Calculated properties

crystal; symmetry; theory; shortest Mn–Ge bond length [Å]; shortest Hf–Ge bond length [Å]
GeHfMn; P-62m; r2SCAN; 2.52; 2.78